{"formula": "dilithium oxide", "case": "(311)-cut slab, about 14 Å thick, with Ag for the outermost Li", "xc": "rVV10", "electron affinity (EA) [eV]": 3.96}
{"formula": "BeGeAs2(110) slab", "sg": "No. 122", "case": "3.8 Å film", "xc": "r²SCAN", "electron affinity (EA) [eV]": 4.39}